Within r2SCAN, Li6PS5At in Cc, no. 9 is found to have a ΔE_f of -1.20 eV atom⁻¹. Y4Fe2Ga5 in P2/m was studied in r2SCAN, where its largest sphere-integrated spin magnetic moment equals 2.45 μB. Within r2SCAN, Sr2AgZn in Amm2, no. 38 is found to have an incompressibility of 28 GPa. K5Na3Br8 in R-3m, no. 166 was studied in HSE06, where its calculated band gap equals 5.51 eV. Fe3Pd4Cu in I4/mmm was studied in r2SCAN, where its real part of the relative permittivity at 633 nm equals -6.2 and its ε_2 at 633 nm equals 24. CaPt2O4 in P42/mmc, no. 131 was studied in r2SCAN, where its reflectivity (450 nm) equals 13 %, its reflectivity (550 nm) equals 43 %, its reflectivity (633 nm) equals 43 % and its reflectivity (650 nm) equals 44 %. Within r2SCAN+rVV10, VSe2 in Fmm2 is found to have an effective mass of holes in the b direction of 1.3 m_0, an effective hole mass parallel to a of 1.5 m_0 and a c-axis hole effective mass of 2.5 m_0. YScO2S in P4mm, no. 99 was studied in r2SCAN shifted to the HSE06 gap, where its direct optical absorption onset E_onset at 1 μm⁻¹ equals 5.12 eV, its calculated excess of the optical onset over the energy gap equals 0.72 eV, its direct optical absorption onset E_onset at 10 μm⁻¹ equals 5.31 eV, its direct contribution to the absorption coefficient at 589 nm equals 0.00 per μm and its limiting efficiency of a 0.5-micrometre-thick solar cell based on the direct absorption spectrum equals 0.0 %. Y8C3OS3 in R-3m, no. 166 was studied in r2SCAN, where its mean Bader atomic volume of yttrium equals 15.8 Å^3, its mean Bader atomic volume of carbon equals 20.7 Å^3, its mean Bader atomic volume of oxygen equals 15.9 Å^3 and its mean Bader atomic volume of sulfur equals 26.7 Å^3. YPtSn2 in Cmcm, no. 63 was studied in r2SCAN, where its density of states at the Fermi level equals 0.30 per eV per atom. Within r2SCAN, CeNpN3 in Pnma, no. 62 is found to have a plasma energy of 0.62 eV, a √⟨v_F²⟩ of 0.76 ×10⁵ m/s, a ρ_0λ product of 113 ×10⁻¹⁶ Ω m², a smallest intraband plasma frequency of 0.59 eV, a maximum plasma energy ħω_p of 0.66 eV and a resistivity–mean free path product along the best axis of 96.6 ×10⁻¹⁶ Ω m². RhPt3 in Cmmm, no. 65 was studied in r2SCAN, where its plasma energy equals 7.46 eV, its √⟨v_F²⟩ equals 4.78 ×10⁵ m/s, its ρ_0λ product equals 4.76 ×10⁻¹⁶ Ω m², its smallest intraband plasma frequency equals 7.38 eV, its maximum plasma energy ħω_p equals 7.57 eV and its resistivity–mean free path product along the best axis equals 4.51 ×10⁻¹⁶ Ω m².